Within r²SCAN, AgCu4Ho in F-43m is found to have an electronic density of states at the Fermi level N(E_F) of 0.56 per eV per atom.
BiY4AsTe2 in P2/m was studied in r2SCAN+rVV10, where its absorption cross section per unit volume of a small sphere in water from 400 to 700 nm equals 11 μm²/μm³ and its absorption cross section per unit volume of a small sphere in water from 700 to 1350 nm equals 15 μm²/μm³.